{"compound": "amorphous InGaZnO4", "system": "In atom (neighbours O at 2.08, 2.10, 2.13, 2.23 and 2.27 Å; nearest metal Ga at 3.04 Å; 2.17 Å from the defect) at an O vacancy (charge +1; the missing O was bonded to 3 In and 1 Zn; nearest metals Zn at 1.8 Å, In at 2.2 Å, In at 2.4 Å, In at 2.5 Å and Zn at 3.0 Å)", "method": "HSE06 on r²SCAN geometries", "remark": "a learned potential made the glass; this form is never the stable one in HSE06", "net s spin on the atom (in its PAW sphere) [electrons]": 0.028, "net p spin on the atom (in its PAW sphere) [electrons]": 0.031, "net d spin on the atom (in its PAW sphere) [electrons]": 0.015}
{"compound": "alpha-quartz SiO₂", "system": "fluorine-vacancy pair (F_O–Va_Si), minimum-energy configuration at every charge state", "method": "r²SCAN", "remark": "not checked against measurements", "transition level above valence band (+1/0) [eV]": 1.79, "pressure coefficient of the transition level's height above the valence band (+1/0) [meV/GPa]": 28, "pressure coefficient of the transition level's depth below the conduction band (+1/0) [meV/GPa]": 65}